Calculated properties

## TaWS3Se (P3m1, no. 156)
TPSS results
density of states within about 0.2 eV of the Fermi level: 0.423 states/eV per atom